compound	symmetry	theory	remark	net moment [μB per atom]
Fe₂Hf₃Ta₂O₁₃	Cm	DFT-PBE	-	0.00
NaMnSe2	I-42d	DFT-PBE	-	0.00
MnCrO(PO4)	C2/c	r2SCAN+U	-	0.25
LiNiO₂	C2/c	DFT-r2SCAN	-	0.00
TiW₂Al	Fm3̄m	DFT-PBE	-	0.00
RbMnP	P4/nmm	DFT-PBE	-	0.00
Pd₂ZrGa	Fm3̄m	DFT-r2SCAN	-	0.00
RbSmPb	Pnma	DFT-r2SCAN	4f moments left out	0.00